orthorhombic KGeON (space group Pca2₁) / hybrid DFT (HSE06) / calculated smallest valence-to-conduction band separation at the same k-point: 4.47 eV / bandgap calculated with spin–orbit coupling (SOC): 4.47 eV
trigonal SrCa₂P₂ (space group P3̄m1) / r²SCAN+rVV10 / shear elastic modulus: 26 GPa / modulus of elasticity in tension: 65 GPa
orthorhombic sodium iodate (space group Pnma) / DFT (r2SCAN) / compression modulus: 34 GPa
tetragonal Sr₃Ga₂O₆ (space group I4/mmm) / DFT (r2SCAN) / formation energy per atom: -2.6 eV/atom
Ba4MgSi2N6 (space group Fddd) / DFT (r2SCAN) / formation energy per atom: -1.2 eV/atom
tetragonal AgZn₂InTe₄ (space group I4̄2m) / r²SCAN+rVV10 / formation energy per atom: -0.4 eV/atom
Si2Te (space group Cmcm) / r²SCAN+D4 / total magnetic moment per atom: 0.0 Bohr magnetons per atom
NiAl2O4 (space group Imma), (110) surface / r²SCAN+U (remark: may be polar) / γ_surf: 1.9 J m⁻²
orthorhombic SrMg₅Sn₂ (space group Immm) / DFT (r2SCAN) / shear elastic modulus: 30 GPa / modulus of elasticity in tension: 71 GPa
Ge4Sb2Te7 (space group R-3m) / r²SCAN+rVV10 / ρ: 6.34 g/cm3 / cohesion energy: 3.09 eV/atom [experiment: density 6.408 g/cm³ (trigonal, calculated from lattice parameters)]
rhombohedral Fe₆Ga (space group R3̄m), (011̄5) surface plane / DFT (r2SCAN) / γ_surf: 2.2 J m⁻²
orthorhombic SbAsS₃ (space group Pnma), (301) surface plane / r²SCAN+rVV10 / γ_surf: 0.3 J m⁻²